Calculated properties

Compound; Symmetry; Theory; Shear modulus [GPa]; Young's modulus [GPa]; Poisson ratio; Density [g/cm³]; Hydrostatic bulk modulus [GPa]; Universal anisotropy index
Sr₄InSnN₂; Amm2, #38; r2SCAN+rVV10; 28.7; 71.0; 0.24; 5.02; 44.8; 0.23
HfZr9In2; P4/mmm; r²SCAN; 49.0; 126; 0.29; 7.50; 97.9; 1.0
Ca₂MnPd₇P₃; I4̄m2, #119; r²SCAN; 44.8; 120; 0.34; 7.39; 128; 0.06
Sc9Al3O2; P-3m1; r²SCAN; 57.9; 143; 0.24; 3.36; 91.4; 0.41
Li4TaN3; Ibca; r²SCAN; 66.5; 160; 0.20; 5.00; 89.3; 0.06
Ag₃NbSe₂S₂; Cmm2, #35; r2SCAN+rVV10; 10.9; 28.8; 0.31; 4.79; 25.8; 2.1
Y₃Pd₂Zn₄; C2/m, #12; r²SCAN; 24.0; 65.4; 0.36; 6.89; 73.4; 0.49
Co₂Rh; Cm, #8; r²SCAN; 94.0; 248; 0.32; 10.2; 227; 0.25